Calculated properties

PET-OMat-S+D3(BJ) (machine-learned potential) gives La4TeSe3S2 (Pm) a B0 of 30 GPa.

HSE06 gives MgCuIn (F-43m) a B0 of 58 GPa.

PBEsol gives Eu3Bi2 (P-3m1) a B0 of 33 GPa.

r2SCAN gives orthorhombic InVO4 a B0 of 88 GPa. In the lab, it shows a bulk modulus of 69 GPa (CrVO4-type).

SevenNet-0 (machine-learned potential) predicts that MgLaSn (I4/mmm) has a B0 of 48 GPa.

PBEsol gives Cu2HgPbS2Se2 (Fmm2) a B0 of 63 GPa.

PBEsol predicts that TiRu2P2 (I4/mmm) has a B0 of 227 GPa.

PBEsol predicts that Rb4HClBr2 (P2/m) has a B0 of 14 GPa.